DFT results

With r2SCAN meta-GGA, we obtain for ordered Nb-for-Cu substitution (1 per 16 Cu sites) in Cu (Fm-3m, #225) (neutral Cu15Nb cell of symmetry Im-3m, in tension along [110], other stresses relaxed) a volume change at 1% tensile strain of 0.2 %, a volume change at 2.5% tensile strain of 0.6 %, a volume change at 5% tensile strain of 1.0 %, a volume change at 6.2% tensile strain of 1.1 %, a volume change at 7.5% tensile strain of 1.1 % and a volume change at 10% tensile strain of 0.8 %.

Calculations on a surface Si atom (bonded to 3 N, and to F of the adsorbate; 0.2 Å below the adsorbate-free surface's top heavy atom) beside reacted hexafluorobutadiene (split into C2F3 (on N and Si), C2F2 (on N and Si) and F (on Si)) on clean β-Si<sub>3</sub>N<sub>4</sub>(0001) slab (coverage 0.67 per nm²) with HSE06 ΔSCF on r2SCAN+rVV10 geometries (remark: its lab check passed, but had no case like this; the surface is metastable, as it has a lower form; other products may be lower) yield a Si 2p3/2 binding energy (referenced to the vacuum level of the adsorbate-free surface, calibrated to one measured line) of 107.90 eV and an E<sub>B</sub>(Si 2p3/2) − E<sub>B</sub>(substrate Si 2p3/2) of 1.09 eV.

Calculations on one impact of a neutral 50 eV Ar atom on α-cristobalite SiO<sub>2</sub>(101) surface with 4.9 F atoms per nm² (incident along the normal, on a line that passes 0.67 Å from F 0.9 Å above the top and 1.21 Å from Si 0.6 Å below the top, slab at 0 K, at the moment of the greatest force on the projectile) with PBEsol on r2SCAN geometries (remark: not checked against measurements; one trajectory, not a mean) yield a potential energy V (zero for the slab at rest with the projectile far away) of 15.51 eV.

Calculations on the ligand transfer F* + Hhfac → hfac* + HF, which hands hfac to a top Sn atom (originally bonded to 6 F) on (001) SnF<sub>4</sub> (1.65 nm² cell) with ωB97M-V//r2SCAN+rVV10 (remark: r2SCAN+rVV10 missed its lab check on barriers; a higher saddle may lie on the way; a more strongly bound state lies off this path) yield an E<sub>a</sub>,overall (largest rise from any state to a later one, incl. desorption) of 0.60 eV.

Calculations on Ni replacing Ti in rutile TiO<sub>2</sub> (charge -2, spin 1, about D2h symmetry, nucleus: Ni with 6 O at 2.04 to 2.05 Å, part of the defect and with the most spin) with HSE06 hybrid DFT (remark: transition-metal guests' couplings missed their lab check; much of the isotropic part may be the PAW potential's error; the orbital term is left out, and may be large) yield a Fermi contact term for ⁶¹Ni of 71.2 MHz.

With HSE06 on r2SCAN geometries, we obtain for cubic In<sub>2</sub>O<sub>3</sub> (space group Ia-3) in which Bi replaces 3.12% of the In atoms (9.5×10²⁰ cm⁻³) (periodic array of neutral dopants, site beside 6 O, at the undoped r2SCAN lattice, site symmetry -3, no spin-orbit coupling) (remark: not checked against measurements; another form is close in energy, and other methods may prefer it) a dopant-induced energy shift of the lowest-lying state split from the valence-band edge of -0.048 eV, a spectral weight carried by the lowest component of the split valence band maximum of 48 %, a doping-induced shift of the second-lowest sublevel of the split valence band edge of -0.002 eV and a spectral weight carried by the second-lowest component of the split valence band maximum of 48 %.

Calculations on the formation of MoP(PF<sub>3</sub>)<sub>2</sub>* and NH<sub>3</sub>* from Mo(NH<sub>3</sub>)P(PF<sub>3</sub>)<sub>2</sub>* on the Mo/N-terminated (001) facet of β-phase Mo<sub>2</sub>N with RPBE//rev-vdW-DF2 (remark: this method puts whole depositions too far uphill; the program warned about an electronic state) yield an energy change of the surface reaction, each species adsorbed on its own of 0.22 eV.

Calculations on an In atom (neighbours O at 2.15, 2.15, 2.18, 2.25 and 2.39 Å; H at 1.84 Å; nearest metal Zn at 3.22 Å; 1.84 Å from the defect) at interstitial H (charge -1; as H on metal; nearest metals In at 1.8 Å, Ga at 1.9 Å, Ga at 2.7 Å, Ga at 3.2 Å and In at 3.2 Å) in non-crystalline In–Ga–Zn oxide with [In]:[Ga]:[Zn] = 2:1:1 with LAK ΔSCF on r2SCAN geometries (remark: not checked against measurements; a learned potential made the glass; the structure isn't a minimum in HSE06; usually not the lowest form at this charge; includes a lasting rearrangement of the glass; without the cell's charged background, about 0.2 eV higher per unit of positive charge) yield an indium 3d core-level binding energy minus its mean value in the film without defects of 0.01 eV.